r2SCAN+rVV10 on rescaled rev-vdW-DF2 geometries run on penetration of atomic sulfur into the silicon-terminated (111) surface of C54-phase TiSi₂, axes a < b < c, 1.5 S atoms/nm², from its most stable site up to 2.15 Å deep to that 2.15 to 4.3 Å deep (remark: not checked against measurements; the clean surface is partly reconstructed; a host atom moved far off its site; metastable, as a structure with a displaced host atom lies lower; the saddle leads to a state with a displaced host atom; not the effective barrier, as the route passes a lower minimum that would trap the atom) finished: saddle-point energy relative to the initial site, ZPE not included = 2.29 eV
r2SCAN+rVV10 on rescaled rev-vdW-DF2 geometries run on S diffusion into the Ir(111) surface, 1.7 S/nm², most stable site at depth ≤ 2.15 Å → most stable site at 2.15–4.3 Å depth (remark: not checked against measurements; metastable, as a structure with a displaced host atom lies lower; the saddle leads to a state with a displaced host atom; not the effective barrier, as the route passes a lower minimum that would trap the atom) finished: saddle-point energy relative to the initial site, ZPE not included = 2.69 eV
r2SCAN+rVV10 on rescaled rev-vdW-DF2 geometries run on outward F diffusion at the Si-terminated (112) surface of tetragonal MoSi₂, 1.2 F atoms/nm², from the lowest-energy site at a depth of 2.15–4.3 Å to the lowest-energy site within 2.15 Å below the surface (remark: not checked against measurements; not the effective barrier, as the route passes a lower minimum that would trap the atom) finished: saddle-point energy relative to the initial site, ZPE not included = 0.81 eV